Task: estimate the HSE result for the (011) surface of Sc3SbO7 (C2221) (ending in 3 O over O, from the bulk band edges).
Answer: E_vac − E_CBM 2.67 eV

Task: estimate the r²SCAN result for a (1 1 0)-oriented SnMg2GeP4 surface (I-4) (P-terminated, with MgSn beneath, from the bulk band edges).
Answer: E_vac − E_CBM 3.65 eV